Task: estimate the DFT-LDA result for rhombohedral LiMn<sub>2</sub>IO<sub>6</sub> [R3] (remark: doubtful: it includes the strain energy of another functional's geometry).
Answer: E<sub>f</sub> -1.5 eV/atom

Task: estimate the DFT (PBEsol) result for Sr2PdAuN [P4/mmm] (remark: doubtful).
Answer: intraband plasma frequency ω<sub>p</sub> (isotropic average) 2.239 eV, Drude ħω_p (c-axis component) 3.037 eV and ρ<sub>0λ</sub> along c 22.77 10⁻¹⁶ Ω m²

Task: estimate the HSE06 hybrid DFT result for hexagonal Nb<sub>3</sub>Co<sub>2</sub>In<sub>3</sub> [P-62m].
Answer: calculated bandgap energy 0.0 eV

Q: What does PET-OMAD-S (machine-learned potential) give for orthorhombic Y<sub>2</sub>ZnSb [Amm2]?
A: The average volume per atom is 25 Å3/atom.

Task: estimate the PET-MAD-S 1.6 (machine-learned potential) result for orthorhombic HgZn<sub>3</sub>SeTe<sub>3</sub> [Amm2] (remark: without LO-TO splitting).
Answer: highest Γ-point phonon frequency 181 cm-1

Task: estimate the DFT (PBEsol) result for cubic MgAu<sub>2</sub>Al [Fm-3m].
Answer: average volume per atom 16 Å3/atom

Q: What does DFT (PBEsol) give for pyrochlore Lu<sub>2</sub>Zr<sub>2</sub>O<sub>7</sub>?
A: The average volume per atom is 13 Å3/atom.

Task: estimate the MACE-MPA-0 (machine-learned potential) result for orthorhombic CaMgTi<sub>4</sub>O<sub>8</sub> [Amm2].
Answer: average volume per atom 11 Å3/atom

Task: estimate the PET-MAD-S 1.6 (machine-learned potential) result for Pt2Ni2CuRu3 [Fmmm] (remark: without LO-TO splitting).
Answer: highest Γ-point phonon frequency 264 cm-1

Q: What does HSE06 hybrid DFT give for rhombohedral Mg<sub>6</sub>SeTe<sub>5</sub> [R3] (+3% (10-10) biaxial strain, out-of-plane dimension fixed)?
A: The min. optical phonon freq. at Γ (imag. as negative) is 47.03 cm-1.

Task: estimate the r2SCAN+D3(BJ) result for rhombohedral Hf<sub>3</sub>Ge<sub>3</sub>N<sub>8</sub> [R-3m].
Answer: ε<sub>∞</sub> (isotropic average) 7.651 and directionally averaged long-wavelength refractive index 2.766

Q: What does DFT-LDA give for Hf2InGa [Amm2] (remark: doubtful: it includes the strain energy of another functional's geometry)?
A: The E<sub>f</sub> is -0.3 eV/atom.